Simulation summary

hydroxylated m-HfO2(-111) termination (per nm²: 2.3 terminal OH, 2.3 μ-OH, 2.3 H2O), surface Hf atom (bonded to 7 O; 2.6 Å below the surface's top heavy atom; one of 9 alike); PBEsol ΔSCF on r2SCAN+rVV10 geometries (remark: its lab check passed, but had no case like this; less sure for a transition metal in a compound); core-level Hf 4f7/2 binding-energy shift (relative to the substrate's own line): 0.18 eV